amorphous InGaZnO4 with 6.9 OH per nm², reaction O-H* + O-GaMe2* → (O)2GaMe* + CH4 (later ligand exchange; following O-H* + GaMe3 → O-GaMe2* + CH4; the grafted Ga is bonded to two O of the surface), 1.16 nm² cell by RPBE//r2SCAN+rVV10 (remark: r2SCAN+rVV10 missed its lab check on barriers; one patch of a glass that a learned potential made; other bonds change too) → activation barrier 1.31 eV, reverse barrier height with respect to the products in their adsorbed state 0.87 eV, overall energy barrier including desorption (largest rise from any state to a later one) 1.87 eV
amorphous SiO2 with 4.1 OH/nm², bis(2,4-dimethylpentadienyl)ruthenium adsorbed on a full inhibitor layer of (dimethylamino)trimethylsilane (bound by SiMe3(NMe2) + H* → SiC3H9* + C2H7N; 2.8 per nm²), simulation cell cross-section 1.45 nm² by ωB97M-V//r2SCAN+rVV10 (remark: not checked against measurements; one patch of a glass that a learned potential made; the slab has a lower form) → energy of molecular adsorption, with negative values meaning bound -0.71 eV
H-elimination step cyclo[C(CC)CHCHC(CH)CHCH]* → cyclo[C(C)CHCHC(CC)CHCH]* + H* on an Ru(0001) slab by harmonic transition-state theory on rev-vdW-DF2 (remark: this method missed its lab check on barriers) → log10 kf(200 °C) in s⁻¹ 9.4, log10 kf(300 °C) in s⁻¹ 10.2, log10 kf(400 °C) in s⁻¹ 10.7, log₁₀(k_−1/s⁻¹), reverse step, per site with θ = 1 for each reacting adsorbate, T = 300 °C 7.5
unsupported (111) nanosheet comprising 8 cationic layers of m-HfO2 (P21/c), 2 F in place of one O, substitution density 4 per 49 Å² on each surface by r2SCAN+rVV10 (remark: not checked against measurements) → surface stress along the 7.26 Å cell edge (tensile positive) -0.24 N/m, surface stress f⊥ (perpendicular to the 7.26 Å cell edge, positive for tension) 1.70 N/m, absolute off-diagonal component of the surface stress tensor, with one axis along the 7.26 Å cell edge 0.95 N/m
beta-Si3N4 (space group P63/m), Ti_Si, lowest-energy configuration for each charge state by DFT (r2SCAN) (remark: the supercell may bias an open shell's anisotropy; not checked against measurements) → dE_f/dε_∥ ((001) biaxial strain, tension positive, charge state -2, EF = E_VBM) -223 meV/%, lowest slope of formation energy vs. tensile strain among defect orientations, uniaxial stress along [100], charge -2, Fermi level at the valence band maximum -161 meV/%, max. dE_f/dε over orientations (uniaxial stress ∥ [100], tensile ε > 0, q = -2, EF = E_VBM) -2 meV/%